First-principles data

We ran PBEsol ΔSCF on r²SCAN+rVV10 geometries on a C atom (bonded to 3 H and C; 2.7 Å above the adsorbate-free surface's top heavy atom) of intact adsorbed AlEt3 on bare, unpassivated (110) GaAs (coverage 0.74 per nm²) (remark: not checked against measurements; partly dissociated, with a bond stretched by over 18%) and found that its shift in carbon 1s binding energy from that of carbon bonded to 3 H and one C in the gas-phase AlEt3 monomer is -0.46 eV. When a C atom (in C9H24HfN3; bonded to 3 H and N; C-N 1.48 Å; one of 2 alike) of the adsorbed product of the step Hf(NEtMe)4 → Hf(NEtMe)3* + NEtMe* on bare monoclinic-phase HfO₂ (1̄11) substrate (coverage 0.76 per nm²) is calculated with HSE06 ΔSCF on r²SCAN+rVV10 geometries (remark: not checked against measurements; the product may have lower forms), the carbon 1s core-electron binding-energy shift relative to C bonded to 3 H and N in gaseous Hf(NEtMe)4, averaged over 4 such atoms is -0.04 eV. When a C atom (in C8H13Pt; bonded to H, 2 C and Pt; one of 4 alike) of the adsorbed product of the step Pt(MeCp)Me3 → Pt(MeCp)Me2* + Me* on bare Rh(111) slab (coverage 1.01 per nm²) is calculated with PBEsol ΔSCF on r²SCAN+rVV10 geometries (remark: not checked against measurements; the product may have lower forms; a charge-transfer final state, so the main line may lie higher), the core-level C 1s binding-energy shift (relative to C bonded to H, 2 C and Pt in gaseous Pt(MeCp)Me3, C-C 1.43 Å, C-Pt 2.33 Å, after adding the adsorbate-free surface's work function) is -0.60 eV. When a C atom (bonded to 3 C and Ir) of intact adsorbed (1,5-cyclooctadiene)(ethylcyclopentadienyl)iridium on Ir(111) with a quarter monolayer of O adsorbed at fcc hollows in a (2×2) pattern (coverage 0.98 per nm²) is calculated with r²SCAN ΔSCF on r²SCAN+rVV10 geometries (remark: not checked against measurements), the core-level C 1s binding-energy shift (relative to C bonded to 3 C and Ir in gaseous Ir(EtCp)(cod), after adding the adsorbate-free surface's work function) is 0.57 eV, the initial-state part of the C 1s shift (relative to C bonded to 3 C and Ir in gaseous Ir(EtCp)(cod), after adding the adsorbate-free surface's work function) is 2.17 eV and the final-state (screening) part of the C 1s shift (relative to C bonded to 3 C and Ir in gaseous Ir(EtCp)(cod), after adding the adsorbate-free surface's work function) is -1.60 eV. We ran PBEsol ΔSCF on r²SCAN+rVV10 geometries on a C atom (bonded to H, 2 C and Mo; one of 12 alike) of intact adsorbed Mo(C6H6)2 on dried amorphous SiO₂ substrate with exposed, strained silicon sites and 1.4 × 10¹⁴ free OH groups per cm² (coverage 0.69 per nm²) (remark: not checked against measurements; one small patch, and a learned potential made the glass; the surface is metastable, as it has a lower form) and found that its core-level C 1s binding-energy shift (relative to C bonded to H, 2 C and Mo in gaseous Mo(C6H6)2) is 1.11 eV. We ran r²SCAN ΔSCF on r²SCAN+rVV10 geometries on a C atom (in C5H7O2, which has no bond to the surface; bonded to O and 2 C; one of 2 alike) of reacted acetylacetone (enol) (split into C5H7O2 (with no bond to the surface) and H (on N)) on AlN(101̄0) slab with each top Al terminated by a single NH₂ and each top N by a single H (coverage 1.08 per nm²) (remark: not checked against measurements; other products may be lower) and found that its C 1s XPS chemical shift vs. C bonded to O and 2 C in gaseous acetylacetone, C–O 1.25 Å, C–C 1.43–1.50 Å is -2.11 eV, its initial-state part of the C 1s shift (relative to C bonded to O and 2 C in gaseous Hacac, C-O 1.25 Å, C-C 1.43 to 1.50 Å) is -0.88 eV and its final-state (screening) part of the C 1s shift (relative to C bonded to O and 2 C in gaseous Hacac, C-O 1.25 Å, C-C 1.43 to 1.50 Å) is -1.23 eV. When C on Si's site next to Sc on Si's site in 4H-SiC in P63mc (4H polytype, charge -1, on the Si site with 4 C at 1.88 to 1.89 Å, atom: C with 4 C at 1.60 to 1.71 Å, part of the defect) is calculated with PBEsol ΔSCF on r²SCAN geometries (remark: such values missed their lab check), the C 1s XPS chemical shift vs. the mean of all carbon sites in the defect-free crystal is 2.80 eV. We ran r²SCAN ΔSCF on r²SCAN+rVV10 geometries on a C atom (in C2H6Ga; bonded to 3 H and Ga, and to Ta of the surface) of the adsorbed product of the step GaMe3 → GaMe2* + Me* on bare Ta(110) slab (coverage 0.81 per nm²) (remark: not checked against measurements; the product may have lower forms) and found that its E_B(C 1s) + Φ(adsorbate-free surface) − E_B(C 1s, C bonded to 3 H and Ga in gas-phase GaMe3) is -1.06 eV, its initial-state part of the C 1s shift (relative to C bonded to 3 H and Ga in gaseous GaMe3, after adding the adsorbate-free surface's work function) is 1.91 eV and its final-state (screening) part of the C 1s shift (relative to C bonded to 3 H and Ga in gaseous GaMe3, after adding the adsorbate-free surface's work function) is -2.97 eV. When a C atom (bonded to 2 H and 2 C; one of 2 alike) of intact adsorbed BuSH on pristine anatase TiO₂(101) (coverage 0.86 per nm²) is calculated with PBEsol ΔSCF on r²SCAN+rVV10 geometries (remark: not checked against measurements), the core-level C 1s binding-energy shift (relative to C bonded to 2 H and 2 C in gaseous BuSH, the lower in binding energy of 2 such) is -0.54 eV. When a C atom (in C4H10AlO; bonded to 3 H and C; one of 2 alike) of reacted AlMe2(OiPr) (split into C4H10AlClO (with Cl from the slab, with no bond to the surface) and CH3 (on Si)) on (111) face of silicon whose topmost atoms each carry a single chlorine atom (coverage 0.87 per nm²) is calculated with PBEsol ΔSCF on r²SCAN+rVV10 geometries (remark: not checked against measurements; other products may be lower), the ΔE_B(C 1s) vs. C bonded to 3 H and C in AlMe2(OiPr)(g) is -0.75 eV. When a C atom (bonded to 3 H and B) of intact adsorbed BMe3 on clean C54-TiSi₂(001) (coverage 0.64 per nm²) is calculated with RPBE ΔSCF on r²SCAN+rVV10 geometries (remark: not checked against measurements; the thin slab distorts; the surface is metastable, as it has a lower form; a bond of the surface opens), the core-level C 1s binding-energy shift (relative to C bonded to 3 H and B in gaseous BMe3, after adding the adsorbate-free surface's work function) is -2.17 eV. When a C atom (in C8H12Pt; bonded to H, 2 C and Pt) of reacted Pt(MeCp)Me3 (split into C9H15Pt (on N and Si) and H (on N)) on bare (0001) face of beta-Si₃N₄ (coverage 0.67 per nm²) is calculated with r²SCAN ΔSCF on r²SCAN+rVV10 geometries (remark: not checked against measurements; the surface is metastable, as it has a lower form; other products may be lower; less sure, as electrons probably drifted into a level that the hole pulls down), the core-level C 1s binding-energy shift (relative to C bonded to H, 2 C and Pt in gaseous Pt(MeCp)Me3, a mean over 2 such atoms) is 0.98 eV and the final-state (screening) part of the C 1s shift (relative to C bonded to H, 2 C and Pt in gaseous Pt(MeCp)Me3, a mean over 2 such atoms) is -1.26 eV. When a C atom (bonded to 3 H and N; one of 2 alike) of intact adsorbed Me2NNH2 on bare Cu(111) slab (coverage 1.14 per nm²) is calculated with RPBE ΔSCF on r²SCAN+rVV10 geometries (remark: not checked against measurements; the hole is probably overscreened in this small cell), the core-level C 1s binding-energy shift (relative to C bonded to 3 H and N in gaseous Me2NNH2, a mean over 2 such atoms, after adding the adsorbate-free surface's work function) is -0.37 eV. We ran PBEsol ΔSCF on r²SCAN+rVV10 geometries on a C atom (bonded to H, 2 C and Ru; C-C 1.42 to 1.43 Å, C-Ru 2.13 Å; one of 7 alike) of intact adsorbed RuCp2 on bare, unpassivated (101̄0) GaN (coverage 1.01 per nm²) (remark: not checked against measurements; partly dissociated, with a bond stretched by over 18%) and found that its core-level C 1s binding-energy shift (relative to C bonded to H, 2 C and Ru in gaseous RuCp2) is -0.34 eV. We ran r²SCAN ΔSCF on r²SCAN+rVV10 geometries on a C atom (in C2H5; bonded to 2 H and C, and to O of the surface) of reacted GaEt3 (split into C4H10Ga (on O) and C2H5CuO (with CuO from the slab, with no bond to the surface)) on bare, unpassivated (111) Cu₂O (coverage 0.81 per nm²) (remark: not checked against measurements; another termination may be more stable; the surface is metastable, as it has a lower form; includes a rearrangement of the slab; other products may be lower) and found that its C 1s CLS relative to C bonded to 2 H, C and Ga in gas-phase TEGa is 1.50 eV, its initial-state component of the C 1s BE shift referenced to C with 2 H, C and Ga neighbors in gaseous Ga(C2H5)3 is 2.59 eV and its final-state (screening) part of the C 1s shift (relative to C bonded to 2 H, C and Ga in gaseous GaEt3) is -1.09 eV. When a C_Al-Si_Al pair in corundum (Al₂O₃) (charge 0, atom: C with 3 O at 1.50 Å and 1 Al at 2.10 Å, part of the defect) is calculated with PBEsol ΔSCF on r²SCAN geometries (remark: such values missed their lab check; less sure, as charge may have moved towards the hole), the C 1s core-level binding energy shift relative to substitutional C on the Al site in charge state +1 is -3.88 eV.